Calculated properties

CuGeSc in P31m, point defect Sn(Ge) (next to 3 Cu and 6 Sc), 1/9 substitution by r2SCAN+SOC (remark: doubtful: it includes the strain energy of another functional's geometry) -> substitution energy E_sub 0.95 eV
In2Pd8Zn in C2/m by WC -> DOS within ~0.4 eV of EF 0.481 states/eV per atom
BaMo2O8Tl2 in R-3m by LDA (remark: doubtful: it includes the strain energy of another functional's geometry) -> ΔHf -2.26 eV atom⁻¹
CaCrO3, (001) slab, ca. 8 Å thick, outermost oxygen exchanged for selenium by PBEsol -> work function Φ 4.94 eV
Cd3Zn2S3Se2 in Imm2, (100) surface, 6.0 Å film by r2SCAN -> electron affinity 3.87 eV
CoPd in P3m1, point defect Li(Pd) (site 3 of 6), 16.7% Li doping by PBEsol -> lattice parameter along the a axis 2.628 Å, unit-cell edge length c 25.05 Å, average distance from the dopant site to its 12 nearest neighbors 2.631 Å, volume change per atom -1.829 %
CrB-type BNb, point defect Zn(Nb), 1/14 substitution by HSE06 (remark: doubtful: it includes the strain energy of another functional's geometry) -> substitution energy E_sub 3.50 eV
Ag2S2SeSn in Cmc2_1, (100)-oriented surface, 6.1 Å thick by HSE06 -> electron affinity 3.77 eV